First-principles data

## Ag3Te(0001) slab (space group P63/mmc, hexagonal), film thickness 4.7 Å
HISS results
theoretical band gap: 0.5 eV